According to LDA, RbKCaSnO4 [P2/m] (remark: doubtful: it includes the strain energy of another functional's geometry) has a ΔE_mix vs. P2/m K2CaSnO4 and P2/m Rb2CaSnO4 of -13.13 meV per atom.